| Compound | Space group | System | Functional | Remark | Result |
|---|---|---|---|---|---|
| CoAlSb | F-43m | - | r²SCAN | - | computed band gap 0.00 eV |
| tetragonal copper nitroprusside (FeCuC5N6O) | - | (001) plane strained biaxially by -1.2% | HSE | - | largest spin moment on one atom 0.787 μB; energy relative to the unstrained cell 3.154 meV/atom; mean in-plane stress, positive in tension -2.189 GPa |
| NaLi3Sr2S4 | Cm, no. 8 | - | HISS+SOC | - | computed band gap 4.74 eV |
| TaP | I41md, no. 109 | (001) plane strained biaxially by -1.6% | r²SCAN | - | lowest optical phonon at the zone centre (negative if imaginary) 144.3 cm⁻¹ |
| YRhC2 | Amm2, no. 38 | ε_[010] = +2%, uniaxial | GGA-PBEsol | - | density of states within about 0.2 eV of the Fermi level 0.210 states/eV per atom; mean Fermi velocity 3.575 10⁵ m/s; energy relative to the unstrained cell 3.590 meV/atom; uniaxial stress, positive in tension 4.446 GPa |
| Ag2Au | Immm, no. 71 | - | rMS-RPBEl | doubtful: it includes the strain energy of another functional's geometry | energy of formation -0.05 eV per atom |
| K2CdSiSe4 | I-42m | on the lattice of K2CdSiTe4 | BEEF-vdW | without LO-TO splitting | top optical phonon 366 cm⁻¹ |
| Ca2PtCu3 | R-3m, no. 166 | - | GGA-PBEsol | - | computed band gap 0.00 eV |
| WV2C3 | Cm, no. 8 | - | r²SCAN | - | density 9.230 g/cm³; mean distance to the nearest neighbour 2.106 Å; lattice constant a 7.380 Å; lattice constant b 2.870 Å; lattice constant c 5.631 Å; β of the conventional cell 103.9 ° |
| Pd2Al | Cmc21 | on the lattice of Au2Al | GGA-PBEsol | - | lowest optical phonon at the zone centre (negative if imaginary) 57.64 cm⁻¹ |
| BiSF | P3m1 | - | rVV10 | - | lowest optical phonon at the zone centre (negative if imaginary) 120.9 cm⁻¹ |
| Ba2RuRhGe2 | P-4m2, no. 115 | ε_[100] = -0.5%, uniaxial | HSE | - | density of states within about 0.2 eV of the Fermi level 0.697 states/eV per atom; energy relative to the unstrained cell 0.249 meV/atom; uniaxial stress, positive in tension -0.536 GPa |